Within DLPNO-CCSD(T)/CBS//B3LYP-D4 plus ωB97M-V/SMD solvation, OH⁻-mediated Si-Si bond rupture of SiF3-SiH2BH3⁻ in aqueous solution, a cluster model of p-type (B-doped) Si (3 additional explicit water molecules, 1 M etchant, associative mechanism) (remark: this method missed its lab check; no saddle was found, so a constrained structure stands in for it; continuum solvation is poor at so high a charge) is found to have a Gibbs energy of the first transition state relative to the separated reactants (Si-O forms and H transfer, 25 °C) of 41.2 kJ/mol.